{"compound": "GePPd2Sr", "space_group": "I4mm", "method": "r2SCAN", "cell length a [Å]": 4.328, "c [Å]": 9.988, "crystallographic density D_x [g/cm^3]": 7.173, "mean nearest-neighbour distance [Å]": 2.622}
{"compound": "Pt3Cd", "space_group": "Pm-3m", "system": "-1.6% biaxial strain in the (001) plane", "method": "r2SCAN", "DOS within ~0.2 eV of E_F [states/eV per atom]": 0.869, "mean Fermi velocity ⟨v_F⟩ [10⁵ m/s]": 4.545, "strain energy [meV per atom]": 5.083, "average in-plane stress (tensile positive) [GPa]": -3.416}
{"compound": "Ir2Au", "space_group": "Fd-3m", "method": "r2SCAN+rVV10", "V/N [Å³ per atom]": 16}
{"compound": "GaMnRh2", "space_group": "Fm-3m", "system": "-0.75% uniaxial strain along [001]", "method": "HSE06", "computed bandgap energy [eV]": 0.0}
{"compound": "CSi6Sn5", "space_group": "C2", "method": "HSE06", "formation energy [eV/atom]": 0.3}
{"compound": "PPdSc", "space_group": "F-43m", "method": "mBJ", "average electron effective mass [m_e]": 1.41}
{"compound": "AgNi2VS4", "space_group": "P-42m", "system": "-1.2% uniaxial strain along [110]", "method": "r2SCAN", "remark": "without LO-TO splitting", "maximum zone-center phonon frequency (no LO-TO splitting) [cm-1]": 443}
{"compound": "BiF5Sr", "space_group": "C2/c", "method": "r2SCAN", "V/N [Å³ per atom]": 14}